Computed values

formula, symmetry, case, functional, remark, result
Ba3Lu2O6, "I4/mmm, tetragonal", -, HSE06, -, V/N 18.0 Å3/atom
Ti5NbCo6, Immm, "(001) surface, 11.7 Å film", MACE-MPA-0 (machine-learned potential), -, specific surface energy 2.03 J/m2
Ti4CrPd3, "P4/mmm, tetragonal", "(1 1 0) surface plane, film thickness 6.2 Å", PBEsol, -, specific surface energy 2.10 J/m2
Cu2ZnSnSe4, I-42m, "Au substituting for Cu, 1 in 8", r2SCAN, -, energy of substitution 0.84 eV
Ta2Ru5As, "Pbam, orthorhombic", "(1 0 0) surface plane, film thickness 10.8 Å", r2SCAN, -, average nearest-neighbor distance 2.559 Å; distance between the top and bottom atomic planes of the slab 9.657 Å; shortest interatomic contact 2.487 Å
Rb2Co2NiS4, "Fmmm, orthorhombic", -, r2SCAN, -, enthalpy of formation -0.84 eV atom⁻¹
BaGeAsP, I212121, -, r2SCAN, -, average distance d_avg from As to the 2 nearest atoms 2.428 Å
Ca4IrCu, "C2/c, monoclinic", "(0 0 1) surface plane, film thickness 10.6 Å", HISS, -, calculated band gap Eg 0.00 eV
FeCoSi, P-62m, "Ni substituting for Co, 1 in 9", r2SCAN, -, density of states N(E) averaged over approximately EF ± 0.4 eV 0.508 states/eV per atom; degree of spin polarisation around EF -59.88 %; cell spin magnetic moment 27.11 μ_B; largest local magnetic moment (spin contribution) 2.614 μ_B
CoCu, P3m1, "Fe substituting for Co (site 4 of 4), 25% Fe", PBEsol+DMFT, -, maximum dynamically screened moment of a d shell in the paramagnetic state 1.358 μ_B; maximum short-time (τ = 0) d-shell moment 2.200 μ_B
CaPtAs, "P-6m2, hexagonal", "(11-20) surface plane, film thickness 10.5 Å", PBEsol, -, specific surface energy 1.14 J/m2
Y2Pt3PdCd2, Cm, -, vdW-DF2, -, density of states N(E) averaged over approximately EF ± 0.4 eV 0.396 states/eV per atom
TiV4Pt5, "P4/mmm, tetragonal", -, MACE-MPA-0 (machine-learned potential), -, enthalpy of formation -0.62 eV atom⁻¹
Ag2HgGeSe4, "I-42m, tetragonal", "(1 0 0) surface plane, film thickness 11.8 Å", PBEsol, -, E_vac − E_CBM 5.09 eV
MgScHf, P4/nmm, "(100) surface, 9.5 Å film", BEEF-vdW, doubtful: it includes the strain energy of another functional's geometry, specific surface energy 1.42 J/m2
Zr2S3, P-31c, "neutral S vacancy, 40-atom cell", GFN1-xTB (tight binding), -, density of states N(E) averaged over approximately EF ± 0.4 eV 2.188 states/eV per atom